DFT results

formula & case & theory & remark & Zn 1s BE shift (initial state only) vs. mean Zn BE of the defect-free film [eV] & initial-state Zn 1s core-level shift (CLS) from the same atom's binding energy in the pristine structure [eV] \\
\hline
amorphous In-Ga-Zn-O (In:Ga:Zn = 1:3:6) & Zn atom (bonded to 4 O; 3.48 Å from the defect) at interstitial H (charge -1; as H on metal; nearest metals Zn at 1.6 Å, Zn at 1.7 Å, Zn at 2.9 Å, Zn at 3.1 Å and Zn at 3.2 Å) & r2SCAN meta-GGA & not checked against measurements; a learned potential made the glass; usually not the lowest form at this charge; includes a lasting rearrangement of the glass; without the cell's charged background, about 0.2 eV higher per unit of positive charge; with the core hole its sign may differ & 0.12 & 0.01 \\
amorphous oxide of In and Zn in the atomic ratio 1:5 & Zn atom (neighbours O at 1.93, 1.94 and 2.02 Å; H at 1.71 Å; nearest metal Zn at 2.73 Å; 1.71 Å from the defect) at an O vacancy holding one H (charge +1; as H on metal; the missing O was bonded to 4 Zn; nearest metals Zn at 1.9 Å, Zn at 2.0 Å, Zn at 2.1 Å, Zn at 2.1 Å and Zn at 3.5 Å) & r2SCAN meta-GGA & not checked against measurements; a learned potential made the glass; without the cell's charged background, about 0.2 eV higher per unit of positive charge; with the core hole its sign may differ & 0.55 & 0.89 \\
amorphous In-Ga-Zn-O (In:Ga:Zn = 5:1:6) & Zn atom (bonded to 4 O; 3.13 Å from the defect) at an O vacancy holding one H (charge +1; as H on metal; the missing O was bonded to 1 In and 2 Zn; nearest metals Zn at 1.9 Å, Zn at 2.0 Å, In at 2.3 Å, Zn at 2.8 Å and Zn at 3.1 Å) & r2SCAN meta-GGA & not checked against measurements; a learned potential made the glass; includes a lasting rearrangement of the glass; without the cell's charged background, about 0.2 eV higher per unit of positive charge; with the core hole its sign may differ & 0.21 & 0.25 \\
amorphous oxide of In and Zn in the atomic ratio 1:2 & Zn atom (bonded to 4 O; 3.83 Å from the defect) at interstitial H (charge -1; as H on metal; nearest metals Zn at 1.8 Å, In at 1.9 Å, In at 2.3 Å, Zn at 2.8 Å and Zn at 3.2 Å) & r2SCAN meta-GGA & not checked against measurements; a learned potential made the glass; usually not the lowest form at this charge; includes a lasting rearrangement of the glass; without the cell's charged background, about 0.2 eV higher per unit of positive charge; with the core hole its sign may differ & -0.09 & 0.09 \\